First-principles data

Crystal; Symmetry; Theory; Remark; Energy relative to the P63mc structure [meV/atom]
SiC; P3m1; WC; -; 1.09
15R-zinc(II) sulfide; -; MACE-MPA-0 (machine-learned potential); -; 1.23
MoN (molybdenum mononitride); No. 194; PET-OMAD-S (machine-learned potential); doubtful: it includes the strain energy of another functional's geometry; 15.58
rock-salt GaN; Fm-3m; DFT-LDA; doubtful: it includes the strain energy of another functional's geometry; 156.8